r2SCAN+rVV10 gives ZrTi2Pt (space group Ama2) (on the lattice of Ti2VPt) a density of states within about 0.2 eV of the Fermi level of 1.025 states/eV per atom.
DFT-HSE06 gives orthorhombic AsGaIn2P2 (space group Immm) (at 10 GPa) a density of states within about 0.2 eV of the Fermi level of 0.389 states/eV per atom.
GFN1-xTB (tight binding) gives rhombohedral As3B4GaP2 (space group R3m) a density of states within about 0.2 eV of the Fermi level of 0.094 states/eV per atom.
DFT (LDA) predicts that tetragonal CoNi5Si3 (space group I-4m2) (on the lattice of CoPt5Si3) has a density of states within about 0.2 eV of the Fermi level of 0.622 states/eV per atom.
DFT-HSE06 gives cubic O6Sn2TaTi (space group Fm-3m) a density of states within about 0.2 eV of the Fermi level of 0.277 states/eV per atom.
DFT-r2SCAN gives FePd6Pt (space group P4/mmm) a density of states within about 0.2 eV of the Fermi level of 0.932 states/eV per atom, a spin polarisation near the Fermi level of -48.44 % and a largest spin moment on one atom of 3.515 μB.
DFT (LDA) predicts that SbTe (space group Fm-3m) has a density of states within about 0.2 eV of the Fermi level of 0.665 states/eV per atom and a mean Fermi velocity of 13.47 10⁵ m/s.
DFT-r2SCAN predicts that tetragonal In2Nb3Zn (space group P4/mmm) (at 3 GPa) (remark: doubtful) has a density of states within about 0.2 eV of the Fermi level of 0.389 states/eV per atom.
DFT-PBEsol gives cubic Ag7Cu (space group Fm-3m) a density of states within about 0.2 eV of the Fermi level of 0.286 states/eV per atom.
LAK gives trigonal Se4Sn2Te2V (space group P3m1) a density of states within about 0.2 eV of the Fermi level of 0.549 states/eV per atom.
HISS predicts that trigonal BaCaIrZn6 (space group P3m1) has a density of states within about 0.2 eV of the Fermi level of 0.358 states/eV per atom.
DFT-r2SCAN gives rhombohedral Al2CZn (space group R-3m) a density of states within about 0.2 eV of the Fermi level of 0.212 states/eV per atom and a mean Fermi velocity of 5.941 10⁵ m/s.
DFT-r2SCAN gives tetragonal BaIn3Mg (space group I-4m2) (+0.75% uniaxial strain along [100]) a density of states within about 0.2 eV of the Fermi level of 0.315 states/eV per atom.
DFT-r2SCAN gives rhombohedral CGaW2 (space group R3m) (on the lattice of Nb2GaC) a density of states within about 0.2 eV of the Fermi level of 0.620 states/eV per atom, a mean Fermi velocity of 4.912 10⁵ m/s, a shear modulus (Hill average) of 69.59 GPa, a Young's modulus (Hill average) of 177.2 GPa, an elastic constant C11 of 222.0 GPa and an elastic constant C12 of 68.86 GPa.
DFT-r2SCAN predicts that rhombohedral CIn2Ta2 (space group R-3m) (on the lattice of Zr2In2C) has a density of states within about 0.2 eV of the Fermi level of 0.397 states/eV per atom.
DFT (LDA) predicts that NiAl (space group P213) has a density of states within about 0.2 eV of the Fermi level of 0.351 states/eV per atom.
r2SCAN+SOC gives hexagonal MoNi2 (space group P6/mmm) a density of states within about 0.2 eV of the Fermi level of 0.835 states/eV per atom.
DFT-PBEsol gives AuSb2 (space group Fm-3m) a density of states within about 0.2 eV of the Fermi level of 0.326 states/eV per atom, a mean Fermi velocity of 11.23 10⁵ m/s, an elastic constant C11 of 94.50 GPa, an elastic constant C12 of 78.84 GPa and an elastic constant C44 of -8.41 GPa.
DFT-PBEsol gives orthorhombic Co6TaTi (space group Pmm2) (+1% biaxial strain in the (001) plane) a density of states within about 0.2 eV of the Fermi level of 1.183 states/eV per atom, a spin polarisation near the Fermi level of -47.48 %, a largest spin moment on one atom of 0.973 μB, an energy relative to the unstrained cell of 2.793 meV/atom and a mean in-plane stress, positive in tension of 3.771 GPa.
DFT-HSE06 predicts that tetragonal MnPd6Ta (space group P4/mmm) has a density of states within about 0.2 eV of the Fermi level of 0.174 states/eV per atom, a spin polarisation near the Fermi level of 15.99 % and a largest spin moment on one atom of 4.500 μB.
DFT-PBEsol gives cubic Au6InLa2 (space group Fm-3m) (remark: doubtful) a density of states within about 0.2 eV of the Fermi level of 0.559 states/eV per atom.
DFT-PBEsol gives tetragonal As4InScY2 (space group I-4m2) a density of states within about 0.2 eV of the Fermi level of 0.187 states/eV per atom.
DFT-PBEsol gives tetragonal CuPt5 (space group P4/mmm) a density of states within about 0.2 eV of the Fermi level of 1.537 states/eV per atom and an energy relative to the Cmmm structure of 38.05 meV/atom.
vdW-DF3-opt1 predicts that Hf8W (space group I4/mmm) has a density of states within about 0.2 eV of the Fermi level of 1.516 states/eV per atom.
r2SCAN+SOC gives monoclinic AuCuPd4Sn4 (space group Pm) (+3.6% uniaxial strain along [010]) a density of states within about 0.2 eV of the Fermi level of 0.330 states/eV per atom.
HSE12s predicts that CoRhNiAg (space group Cmm2) (on the lattice of RuRhNiAg) has a density of states within about 0.2 eV of the Fermi level of 0.363 states/eV per atom, a spin polarisation near the Fermi level of -36.99 % and a largest spin moment on one atom of 2.084 μB.
MS-PBEl gives cubic NbS (space group Fm-3m) a density of states within about 0.2 eV of the Fermi level of 0.898 states/eV per atom, a mean Fermi velocity of 7.242 10⁵ m/s and an energy relative to the NiAs type structure of 509.9 meV/atom.
DFT-r2SCAN predicts that orthorhombic Co3Mo2Rh3 (space group Amm2) has a density of states within about 0.2 eV of the Fermi level of 0.630 states/eV per atom, a spin polarisation near the Fermi level of 11.81 % and a largest spin moment on one atom of 1.298 μB.
DFT-r2SCAN gives monoclinic CdCuO4Zn2 (space group P2/m) (at 8 GPa) a density of states within about 0.2 eV of the Fermi level of 0.416 states/eV per atom.
DFT-PBEsol predicts that Ti2SnN (space group P63/mmc) (+2% biaxial strain in the (0001) plane, other dimensions held) has a density of states within about 0.2 eV of the Fermi level of 0.692 states/eV per atom, an energy relative to the unstrained cell of 10.62 meV/atom and a mean in-plane stress, positive in tension of 6.235 GPa.
DFT-r2SCAN predicts that monoclinic Fe4Mn (space group C2/m) (+2.4% biaxial strain in the (001) plane) has a density of states within about 0.2 eV of the Fermi level of 0.824 states/eV per atom, a spin polarisation near the Fermi level of -37.13 % and a largest spin moment on one atom of 3.226 μB.
DFT-PBEsol gives hexagonal Ni2PbY (space group P63/mmc) a density of states within about 0.2 eV of the Fermi level of 0.641 states/eV per atom.